Calculations on selenium monosulfide(001) surface [#123] (16.5 Å film) with vdW-DF2 yield a WF of 5.60 eV. With PBE+D3(BJ), we obtain for a sheet of tetradymite-type Sb2SeTe2 [R-3m] (3 layers) an electron affinity of 4.40 eV.